Compound; Space group; Theory; max. atomic spin moment ms [Bohr magnetons]
KCdCrBr₆; P312, #149; DFT-HSE06; 3.021